Computed values

crystal & space group & case & functional & remark & result \\
\hline
free-standing TiO$_{2}$(100) thin film (rutile, P42/mnm, 10 cation layers) & - & without adsorbed species & r2SCAN+rVV10 & not checked against measurements & layer-resolved ECoN, cation layer 7 from the higher-E$_{vac}$ surface 5.9; layer-resolved ECoN, cation layer 8 from the higher-E$_{vac}$ surface 5.9; layer-resolved ECoN, cation layer 9 from the higher-E$_{vac}$ surface 5.7; layer-resolved ECoN, cation layer 10 from the higher-E$_{vac}$ surface 4.5 \\
anatase TiO2 with 1 Y for Ti and 1 V for Ti in 8 formula units & - & lowest arrangement found, stress-free, space group Cm, the ideal anatase cell's axes a ≤ b, single domain at 0 K and fixed strain & PBEsol & the same calculation in r2SCAN+rVV10 missed its lab check; functionals give different space groups; the cell is polar, so this may be a frozen ferroelectric's response & dielectric constant along a between fields of ±1 MV/cm 99.6; ΔP$_{a}$ at E = 1 MV/cm (stiffer polarity) 6.96 μC/cm²; W$_{st}$ (1 MV/cm, E ∥ a, stiffer sense) 2.66 J/cm³; P$_{ind}$ at 1 MV/cm along the more polarizable of +a and −a 10.50 μC/cm²; capacitive energy density at an a-axis electric field of 1 MV/cm with the softer polarity 2.69 J/cm³ \\
non-crystalline SiO$_{2}$ with 4.1 surface OH groups per square nanometer & - & (tert-butylimido)tris(dimethylamido)tantalum adsorbed, surface cell area 1.45 nm² & transition-state theory on HSE06-D3(BJ)//r2SCAN+rVV10 & not checked against measurements; one patch of a glass that a learned potential made; the slab has a lower form & Arrhenius activation energy for molecular desorption (250 °C) 1.45 eV; log10 k$_{des}$ (k$_{des}$ in s⁻¹) for desorption of the intact molecule at 150 °C 2.9; log10 k$_{des}$ (k$_{des}$ in s⁻¹) for desorption of the intact molecule at 250 °C 6.3; log10 k$_{des}$ (k$_{des}$ in s⁻¹) for desorption of the intact molecule at 350 °C 8.5; log10 k$_{des}$ (k$_{des}$ in s⁻¹) for desorption of the intact molecule at 450 °C 10.1 \\
gas-phase reaction Al(N(CH3)2)2(hfac) → Al(N(CH3)2)2 + hfac & - & hfac: hexafluoroacetylacetonate & a collision-limit estimate on PBE0-D3(BJ) with Lindemann falloff & not checked against measurements & log10 of an upper bound on the rate constant in s⁻¹ at 300 °C, in 100 Pa of N$_{2}$ -29.0 \\
gaseous Ni(EtCp)F & - & name: (ethylcyclopentadienyl)fluoronickel & r2SCAN-D4//ωB97X-D3(BJ) & the singlet is spin-contaminated, so the true gap is probably about twice this & ΔE$_{elec}$(singlet − triplet) 0.42 eV \\
monoclinic ZrO2 & P21/c & Mg on Zr's site, charge -1, spin 1/2, about C1 symmetry, nucleus: Zr with 7 O at 2.03 to 2.25 Å, 2.2 Å from the atom with the most spin & DD-PBE0 on HSE06 geometries & this charge is never the stable one; the isotropic part lacks core polarization & ⁹¹Zr dipolar hyperfine term T (A∥ = a$_{iso}$ + 2T) 0.64 MHz \\
glassy HfSiO$_{4}$ & - & reaction Hf-O + HCl → Hf-Cl + H-O of one molecule with one Hf-O bond, for one reaction site picked to give a low-energy transition state, where O joining 1 Si and 1 Hf at 109° is displaced from Hf bonded to 5 O, breaking a 1.99 Å bond & PBE0-D3(BJ) on r2SCAN+rVV10 geometries & not checked against measurements; a learned potential made the glass; the search is unsure in glasses with a metal & energy of the molecular precursor state relative to the gas-phase molecule plus the empty glass -0.49 eV \\
a single Co adatom on Co(0001) under 3% of biaxial compression & - & - & RPBE & not checked against measurements & adatom migration barrier for hopping in the most favorable direction 0.110 eV \\
aqueous reaction of [Cu(H$_{2}$O)$_{4}$]⁺ with NH$_{3}$ to form [Cu(NH$_{3}$)(H$_{2}$O)$_{2}$]⁺ and 2 H$_{2}$O & - & - & r2SCAN-D4/SMD//B3LYP-D4 with no outer waters & the same calculation in ωB97M-V/SMD missed its lab check; the method's mean absolute error on like measurements is 8.8 log units & log₁₀ K$_{bind}$ (25 °C) 10.5 \\
reduced-density amorphous InGaZnO$_{4}$ (ρ = 4.75 g cm⁻³) & - & Zn atom (bonded to 4 O; 3.91 Å from the defect) at an O vacancy holding one H (charge -1; as H on metal; the missing O was bonded to 1 In, 1 Ga and 1 Zn; nearest metals Zn at 1.6 Å, Ga at 2.0 Å, In at 2.5 Å, Ga at 3.2 Å and Zn at 3.7 Å) & r2SCAN & not checked against measurements; a learned potential made the glass; metals trap two of the electrons, and in HSE06 such forms are almost never as stable as charge +1; without the cell's charged background, about 0.2 eV higher per unit of positive charge; with the core hole its sign may differ & initial-state Zn 1s core-level shift (CLS) from the mean Zn binding energy in the defect-free film -0.16 eV; initial-state Zn 1s core-level binding energy shift relative to the same atom in the defect-free structure -0.67 eV \\
Al substituting for Si at the coincidence interface of C54 TiSi2(001) with Si-terminated 3C-SiC(111) & - & solute density one per 0.59 nm², 3:7 coincidence cell, 10.7° rotation, SiC strained by 1.6% and 1%, cell setting with a shortest and c longest & PBEsol & not checked against measurements; an idealized interface, with no sites tried inside the SiC & ΔE$_{seg}$ for the lowest-energy segregation site, bulk TiSi$_{2}$ substitutional reference (negative = attractive) -0.85 eV \\
one Al atom on free-standing monolayer 1H-MoS2 with two S vacancies, one in each face and as close as they can be, at 4% biaxial tension & - & where it lands, in a periodic sheet of 79 atoms & r2SCAN+rVV10 & - & HOMO energy referenced to vacuum at the atom-bearing face -5.70 eV; lowest unoccupied molecular orbital (LUMO) energy with respect to the vacuum on the atom's side of the sheet -5.33 eV \\